Calculated properties

| Formula | Symmetry | Theory | Density of states within about 0.4 eV of the Fermi level [states/eV per atom] |
|---|---|---|---|
| CN$_3$Nb$_4$Ta$_4$ | #156 | r²SCAN | 0.402 |